amorphous oxide of In and Ga in the atomic ratio 2:1, random O atom, without defects / r2SCAN with half a core hole (remark: such values missed their lab check; a learned potential made the glass) / centre of gravity of the oxygen K-edge absorption spectrum over 528–548 eV, with 1 eV broadening and calibration to the measured peak of ZnO, averaged across the 12 sites with 4 In as bonded neighbours: 538.40 eV / spectral centroid E$_{c}$ of the O K-edge absorption over 528–548 eV at 1 eV broadening, calibrated using the measured ZnO peak and averaged over the 6 sites with 1 In + 2 Ga coordination: 539.04 eV